{"formula": "3C-SiC", "sg": "F-43m, #216", "case": "Rh_C center, q = +1, without phonon-carrier scattering", "xc": "r2SCAN + T-matrix and Boltzmann transport", "remark": "this method missed its lab check on dopants that give free carriers; the defect's scattering is probably a little low; may not be converged in the phonon mesh; rough, as it's largely extrapolated to long waves", "κ_ph (T = 300 K, n_def = 1 × 10²¹ cm⁻³) [W/(m·K)]": 62.4}
{"formula": "B1 MgO", "case": "Cd_Mg center, charge q = 0, n_def = 1×10²⁰ cm⁻³", "xc": "PBEsol (partly with r2SCAN force constants) + T-matrix and Boltzmann transport", "remark": "the same calculation in r2SCAN missed its lab check", "lattice thermal conductivity at 300 K with a boundary scattering length of 20 nm [W/(m·K)]": 17.3, "lattice thermal conductivity at 300 K with a boundary scattering length of 100 nm [W/(m·K)]": 26.5, "lattice thermal conductivity at 300 K with a boundary scattering length of 1000 nm [W/(m·K)]": 34.0}
{"formula": "w-AlN", "case": "Ag_Al center, charge state -2, free-carrier scattering neglected, defect concentration 1 × 10²⁰ cm⁻³, directionally averaged", "xc": "PBEsol (partly with r2SCAN force constants) + T-matrix and Boltzmann transport", "remark": "the same calculation in r2SCAN missed its lab check on dopants that give free carriers; the defect's scattering is probably a little low; from a small supercell, whose images affect the defect strongly", "lattice thermal conductivity κ_L at 300 K including only the force-constant perturbation of the defect [W/(m·K)]": 144}
{"formula": "Ga1 In1 O4 Zn1", "sg": "R3m, #160", "case": "vacancy on O's site, ordered configuration, Ga1In3-coordinated O site, defect charge +2, 1×10²⁰ defects per cm³, scattering by free carriers not included", "xc": "HSE06 (partly with r2SCAN force constants) + T-matrix and Boltzmann transport", "remark": "the same calculation in r2SCAN missed its lab check on dopants that give free carriers; the defect's scattering is probably a little low; the real, disordered material conducts heat much less well; a lower structure may have been missed; this charge state may not be the stable one", "phonon thermal conductivity normal to the c-axis at 300 K [W/(m·K)]": 23.6, "lattice thermal conductivity along the c axis at 300 K [W/(m·K)]": 17.1}
{"formula": "monoclinic Ga2O3", "case": "Ti_Ga center, octahedral Ga site, +1 charge state, phonon-carrier scattering neglected, defect concentration 1×10²⁰ cm⁻³, lattice parameters b < c < a", "xc": "PBEsol (partly with r2SCAN force constants) + T-matrix and Boltzmann transport", "remark": "the same calculation in r2SCAN missed its lab check on dopants that give free carriers; the defect's scattering is probably a little low; the change in the bonds probably reaches beyond the atoms calculated", "lattice thermal conductivity κ_lat in the [100] direction at 300 K [W/(m·K)]": 12.3, "κ_L along b at 300 K [W/(m·K)]": 20.3, "κ_lat normal to the ab plane at 300 K [W/(m·K)]": 16.1}
{"formula": "wurtzite GaN", "case": "Mg_i center, charge state +2, free-carrier scattering neglected, defect concentration 1 × 10²⁰ cm⁻³, directionally averaged", "xc": "r2SCAN + T-matrix and Boltzmann transport", "remark": "this method missed its lab check on dopants that give free carriers; the defect's scattering is probably a little low", "lattice thermal conductivity κ_L at 300 K with the defect modeled as a massless force-constant perturbation [W/(m·K)]": 124}
{"formula": "diamond cubic Si", "sg": "Fd-3m, #227", "case": "Cu_Si center, defects of charge -1 at 1 × 10²⁰ cm⁻³, no scattering by free electrons or holes", "xc": "r2SCAN + T-matrix and Boltzmann transport", "remark": "this method missed its lab check on dopants that give free carriers; rough, as its electronic state depends on the k-points; sensitive to a small gap between the defect's levels", "lattice thermal conductivity at 300 K with a boundary scattering length of 20 nm [W/(m·K)]": 11.8, "lattice thermal conductivity at 300 K with a boundary scattering length of 100 nm [W/(m·K)]": 20.2, "lattice thermal conductivity at 300 K with a boundary scattering length of 1000 nm [W/(m·K)]": 28.1}
{"formula": "bixbyite In2O3", "sg": "Ia-3", "case": "W on In's site, C2-symmetric In site, charge +3, no free-carrier scattering, 1e20 defects/cm³", "xc": "HSE06 (partly with r2SCAN force constants) + T-matrix and Boltzmann transport", "remark": "the same calculation in r2SCAN missed its lab check on dopants that give free carriers; the defect's scattering is probably a little low", "lattice thermal conductivity κ_L at 300 K including only the force-constant perturbation of the defect [W/(m·K)]": 10.4}